DFT results

At the DFT (PBEsol) level, layered perovskite MoSr₂O₄ shows a mass per unit volume of 5.758 g/cc, an avg. NN distance r_NN of 2.120 angstrom, a lattice parameter along the a axis of 3.880 angstrom, a lattice constant c of 12.84 angstrom and a ⟨d_NN⟩ (Mo site, 6-fold coordination) of 1.993 angstrom. Measurements on it find a = 3.92, c = 12.84 Å (K2MgF4 type).